At the PBEsol at r2SCAN's lattice level, a gallium–hydrogen defect pair (Ga_Al–Hᵢ) in theta-Al₂O₃ (charge -1, C1 symmetry, local vibrational mode: the highest of 3, an asymmetric Al-H-Al stretch) shows a harmonic wavenumber of 1985 cm-1. At the HSE06 ΔSCF on r2SCAN+rVV10 geometries level, a C atom (bonded to H, O and 2 C) of intact adsorbed iPrOH on pristine β-Ga₂O₃(010) (adsorbate coverage of 0.73 per nm²) (remark: not checked against measurements; the surface is metastable, as it has a lower form) shows a core-level C 1s binding-energy shift (relative to C bonded to H, O and 2 C in gaseous iPrOH) of 0.42 eV. According to LAK on r2SCAN geometries, an O atom (bonded to 1 In and 2 Ga; 3.58 Å from the defect) at an O vacancy holding one H (charge +1; as H on metal; the missing O was bonded to 1 In and 2 Ga; nearest metals Ga at 1.9 Å, Ga at 2.1 Å, In at 2.2 Å, Ga at 3.6 Å and Ga at 3.6 Å) in amorphous In-Ga mixed oxide with a molar In-to-Ga ratio of 1:5 (remark: such values missed their lab check; a learned potential made the glass) has a quadrupole coupling C_Q of ¹⁷O of 5.69 MHz. At the r2SCAN+rVV10 level, the ligand transfer F* + SiF3Cl → Cl* + SiF4, which hands Cl to a top Zn atom (originally bonded to 4 F and 1 O) on fluorinated w-ZnO(101̄0) (11.9 F/nm²) (1.34 nm² surface cell) (remark: this method missed its lab check on barriers; a higher saddle may lie on the way; other bonds change too; the saddle covers only a later part of the step; the saddle covers only part of the step; the saddle may be that of another motion; the surface is metastable, as it has a lower form) shows a reverse barrier (from an intermediate) of 0.99 eV. According to DFT-PBEsol, boundary diffusion of Al along the Σ5 (001) TGB in face-centered cubic Cu (remark: the same calculation in r2SCAN missed its lab check; may depend on the cell's width) has an energy of the Al interstitial or interstitialcy above the most stable state of Al there of 0.63 eV. According to optB88-vdW//rev-vdW-DF2, the surface reaction CH₂CHCH_ads → C₂H₂_ads + CH₂_ads on NiAl(100), Al termination (remark: the same calculation in rev-vdW-DF2 missed its lab check) has an activation barrier from the adsorbed reactant of 1.23 eV. According to DD-r2SCAN, boron at the magnesium position (BMg) in Mg1 O1 (total magnetic moment 1 μB for q = 0 and 0 μB for q = -1) has a mass-weighted displacement ΔQ between the charge states (0/-1) of 4.23 amu^½ Å and a largest displacement of an atom between the charge states (0/-1) of 0.66 Å. According to DFT-r2SCAN, 1.3×10²¹ cm⁻³ Tl-doped SiC (polytype 4H, P63mc, Si-site dopant fraction 2.78%) (neutral impurity under periodic boundary conditions, hexagonal-layer site surrounded by 4 C, site-symmetry group 3m, cell held at the undoped r2SCAN lattice, without spin-orbit coupling) (remark: not checked against measurements; another form is close in energy, and other methods may prefer it) has a shift of the conduction band edge on doping (aligned at the host's cores) of 0.111 eV, a spectral weight kept by the conduction band edge of 95 %, a share of the conduction band edge on Tl of 1.4 % and a spin splitting of the conduction band edge (minority minus majority) of 0.014 eV. At the PBEsol ΔSCF on r2SCAN+rVV10 geometries level, a C atom (in C7H12NOZr; bonded to 3 H and N; one of 2 alike) of the adsorbed product of the step O-Zr(C5H5)(NMe2)2* + H2O → O-Zr(C5H5)(NMe2)(OH)* + HNMe2 (earlier: ZrCp(NMe2)3 binds at O-H and loses NMe2 as HNMe2) on (0001)-oriented hexagonal La₂O₃ with a hydroxylated surface carrying 10.0 OH sites per nm² (adsorbate coverage of 0.83 per nm²) (remark: not checked against measurements; one of several forms of this termination; the surface is metastable, as it has a lower form; the product may have lower forms; a little less sure, as it converged slowly) shows a core-level C 1s binding-energy shift (relative to C bonded to 3 H and N in gaseous ZrCp(NMe2)3) of -1.69 eV. At the HSE06 ΔSCF on r2SCAN geometries level, a cadmium–oxygen defect pair (CdGa–OP) in Ga1 P1 (charge -2, atom: Ga with 3 P at 2.42 to 2.53 Å, 1 Cd at 2.79 Å and 1 O at 2.90 Å, 2.8 Å from the defect) (remark: such values missed their lab check, which had only other elements; one k-point can split like atoms by about 0.3 eV) shows a core-level Ga 2p binding-energy shift (relative to the perfect crystal) of -1.51 eV. According to r2SCAN+rVV10, free-standing monolayer 1H-MoS2 with a hole of one ring (three Mo and three S columns) (sheet cell of 72 atoms, periodically repeated) has a net spin moment of 0.00 μB, a radius of the widest straight channel through the sheet (to the nuclei) of 3.45 Å and a largest displacement of an atom as the defect relaxes of 0.22 Å. According to DD-PBE0 on HSE06 geometries, a platinum–lithium defect pair (Pt_Si–Liᵢ) in Si (charge 0, spin 1/2, about C1 symmetry, nucleus: Si with 1 Pt at 2.34 Å, 3 Si at 2.37 to 2.38 Å and 1 Li at 2.66 Å, 2.34 Å from the atom with the most spin) (remark: the ground state is unsure) has a net spin on the atom (in its Voronoi cell) of 0.011 electrons.